DFT results

crystal & symmetry & case & method & remark & result \\
\hline
Sr8Zr3TiGe4O24 & Pm-3m & - & PBE0 & - & E_form -2.87 eV/atom \\
Tm₁₅H₄O₁₅F₁₁ & No. 156 & - & HSE06 & 4f levels left out & theoretical Eg (direct) 4.80 eV; theoretical SOC-corrected band gap 3.81 eV \\
CuBeAlO₃ & No. 160 & temperature: 300, grain: 20 & PBEsol & - & largest principal value of the PBEsol BTE lattice thermal conductivity tensor at 300 K 72.31 W/m-K; average κL at 300 K without isotope scattering (PBEsol, phonon BTE) 70.26 W/m-K; τ_4ph⁻¹/τ_tot⁻¹ of heat-carrying modes (300 K, BTE, PBEsol) 7.8 %; mean free path at which the normalised cumulative κph reaches 0.5 at 300 K in PBEsol BTE calculations 68.3 nm; PBEsol lattice thermal conductivity κa at T = 300 K from the Peierls–Boltzmann equation 72.31 W/m-K; b-axis lattice thermal conductivity κ_lat at 300 K (PBEsol, phonon BTE) 72.31 W/m-K \\
FeOF & No. 31 & - & r2SCAN+U & - & bulk modulus K 153 GPa \\
Ba₄ScO₄ & No. 87 & (112)-oriented surface & PBEsol & - & WF 2.29 eV \\
BeTe & No. 186 & - & r²SCAN & - & E_form -0.46 eV/atom \\
Ag₂SiSeS₂ & No. 36 & - & DD-r2SCANH with spin-orbit coupling & - & theoretical band-gap energy 2.44 eV \\
Zr2ZnIn3 & Cmmm & - & r²SCAN & - & volumetric mass density 7.87 g/cm³; formation energy with respect to competing phases 3 meV atom⁻¹; energy of cohesion 3.74 eV/atom; density of states at the Fermi energy 0.41 per eV per atom \\